First-principles data

Task: estimate the r2SCAN+SOC result for Sr2CaIrO6 [I4/m, #87].
Answer: magnetic anisotropy constant -0.49 MJ/m³ and magnetic anisotropy energy -0.42 meV per magnetic atom

Q: What does r2SCAN+SOC give for MnCo4Ga5 [P4/mmm, #123]?
A: The magnetic anisotropy constant is -0.16 MJ/m³ and the magnetic anisotropy energy is -0.024 meV per magnetic atom.

Q: What does r2SCAN+SOC give for RuZn3 [I4/mmm]?
A: The magnetic anisotropy constant is -0.15 MJ/m³ and the magnetic anisotropy energy is -0.051 meV per magnetic atom.

Task: estimate the r2SCAN+SOC result for monoclinic FeAsO4.
Answer: magnetic anisotropy constant 0.033 MJ/m³ and magnetic anisotropy energy 0.015 meV per magnetic atom

Q: What does r2SCAN+SOC give for Sr8Cr3RuO16 [I422, #97]?
A: The magnetic anisotropy constant is 0.26 MJ/m³ and the magnetic anisotropy energy is 0.15 meV per magnetic atom.

Task: estimate the r2SCAN+SOC result for Ca2FeIr2 [Immm, #71].
Answer: magnetic anisotropy constant 0.42 MJ/m³ and magnetic anisotropy energy 0.26 meV per magnetic atom

Task: estimate the r2SCAN+SOC result for FeIr2Cu [C2/m, #12].
Answer: magnetic anisotropy constant 2.07 MJ/m³ and magnetic anisotropy energy 0.69 meV per magnetic atom

Task: estimate the r2SCAN+SOC result for TiCoCuGa [F-43m, #216].
Answer: magnetic anisotropy constant -0.078 MJ/m³ and magnetic anisotropy energy -0.025 meV per magnetic atom

Q: What does r2SCAN+SOC give for Sc3FeAg [P21/m]?
A: The magnetic anisotropy constant is 0.10 MJ/m³ and the magnetic anisotropy energy is 0.066 meV per magnetic atom.

Q: What does r2SCAN+SOC give for Y2Co3Ga5 [Ibam, #72]?
A: The magnetic anisotropy constant is 0.42 MJ/m³ and the magnetic anisotropy energy is 0.14 meV per magnetic atom.

Task: estimate the r2SCAN+SOC result for ScZr2Mn [I4/mmm, #139].
Answer: magnetic anisotropy constant 0.72 MJ/m³ and magnetic anisotropy energy 0.38 meV per magnetic atom

Q: What does r2SCAN+SOC give for Fe4CuAl5 [P4/mmm, #123]?
A: The magnetic anisotropy constant is 0.38 MJ/m³ and the magnetic anisotropy energy is 0.073 meV per magnetic atom.

Q: What does r2SCAN+SOC give for Na6TiI8 [R-3m, #166]?
A: The magnetic anisotropy constant is -0.061 MJ/m³ and the magnetic anisotropy energy is -0.19 meV per magnetic atom.

Q: What does r2SCAN+SOC give for Cr2CoB2 [Immm, #71]?
A: The magnetic anisotropy constant is 0.33 MJ/m³ and the magnetic anisotropy energy is 0.045 meV per magnetic atom.

Q: What does r2SCAN+SOC give for Ba2ZrVS6 [Fm-3m, #225]?
A: The magnetic anisotropy constant is -0.048 MJ/m³ and the magnetic anisotropy energy is -0.070 meV per magnetic atom.

Q: What does r2SCAN+SOC give for VCoNi2 [I-4m2]?
A: The magnetic anisotropy constant is 0.20 MJ/m³ and the magnetic anisotropy energy is 0.028 meV per magnetic atom.

Task: estimate the r2SCAN+SOC result for ZrMnSb [Pnma, #62].
Answer: magnetic anisotropy constant 0.33 MJ/m³ and magnetic anisotropy energy 0.12 meV per magnetic atom

Task: estimate the r2SCAN+SOC result for SrCo3Ge2 [P63/mmc].
Answer: magnetic anisotropy constant -0.81 MJ/m³ and magnetic anisotropy energy -0.17 meV per magnetic atom

Task: estimate the r2SCAN+SOC result for YCo [Pm-3m, #221].
Answer: magnetic anisotropy constant -0.29 MJ/m³ and magnetic anisotropy energy -0.072 meV per magnetic atom

Q: What does r2SCAN+SOC give for Mn3CuAl4 [P4/mmm, #123]?
A: The magnetic anisotropy constant is -0.016 MJ/m³ and the magnetic anisotropy energy is -0.0035 meV per magnetic atom.

Task: estimate the r2SCAN+SOC result for Fe5Ni4 [I4/mmm, #139].
Answer: magnetic anisotropy constant -0.45 MJ/m³ and magnetic anisotropy energy -0.032 meV per magnetic atom

Q: What does r2SCAN+SOC give for NiRuPt6 [C2/m]?
A: The magnetic anisotropy constant is 0.74 MJ/m³, the magnetic anisotropy energy is 0.27 meV per magnetic atom, the magnetic anisotropy field is 4.3 T, the magnetic hardness parameter is 2.23 and the bound on the energy product is 37 kJ/m³.

Q: What does r2SCAN+SOC give for NiPd2Cu3 [P4/mmm, #123]?
A: The magnetic anisotropy constant is -0.52 MJ/m³ and the magnetic anisotropy energy is -0.24 meV per magnetic atom.

Q: What does r2SCAN+SOC give for MnNbSe4 [C2/m, #12]?
A: The magnetic anisotropy constant is 0.020 MJ/m³ and the magnetic anisotropy energy is 0.0085 meV per magnetic atom.

Q: What does r2SCAN+SOC give for VPd9Zn2 [P4/mmm, #123]?
A: The magnetic anisotropy constant is -0.024 MJ/m³ and the magnetic anisotropy energy is -0.026 meV per magnetic atom.

Q: What does r2SCAN+SOC give for Mn2FeNi [P4mm, #99]?
A: The magnetic anisotropy constant is -2.13 MJ/m³ and the magnetic anisotropy energy is -0.17 meV per magnetic atom.

Q: What does r2SCAN+SOC give for Fr2AgMoCl6 [Fm-3m]?
A: The magnetic anisotropy constant is -0.0007 MJ/m³ and the magnetic anisotropy energy is -0.0013 meV per magnetic atom.

Task: estimate the r2SCAN+SOC result for CuMnIn4S8 [R3m, #160].
Answer: magnetic anisotropy constant 0.0027 MJ/m³ and magnetic anisotropy energy 0.0050 meV per magnetic atom

Task: estimate the r2SCAN+SOC result for Ca2CrNbO6 [P21/c, #14].
Answer: magnetic anisotropy constant 0.0030 MJ/m³ and magnetic anisotropy energy 0.0021 meV per magnetic atom

Task: estimate the r2SCAN+SOC result for FeNi2Cu [Pmmm, #47].
Answer: magnetic anisotropy constant 0.66 MJ/m³, magnetic anisotropy energy 0.061 meV per magnetic atom, magnetic anisotropy field 1.5 T, magnetic hardness parameter 0.82 and bound on the energy product 248 kJ/m³

Task: estimate the r2SCAN+SOC result for ScTa3Fe8 [R3m, #160].
Answer: magnetic anisotropy constant -2.90 MJ/m³ and magnetic anisotropy energy -0.37 meV per magnetic atom

Task: estimate the r2SCAN+SOC result for FeRh5Ga2 [I4/mmm, #139].
Answer: magnetic anisotropy constant 1.13 MJ/m³, magnetic anisotropy energy 0.76 meV per magnetic atom, magnetic anisotropy field 5.7 T, magnetic hardness parameter 2.38 and bound on the energy product 50 kJ/m³